crystal  symmetry  system  theory  remark  mean atomic volume [Å³/atom]
Be2Cd3S3Se2  R3m, No. 160  -  r²SCAN  -  22.0
CaNiSi2  R-3m, No. 166  -  GGA-PBEsol  -  17.0
K6OTe2  Fm-3m, No. 225  -  SevenNet-l3i5 (machine-learned potential)  -  34.3
Cs2TlInTe2  Pm, No. 6  1/1 superlattice  SevenNet-0 (machine-learned potential)  doubtful: it relaxed to a cell whose proportions differ from the given one's by over 8%  50.2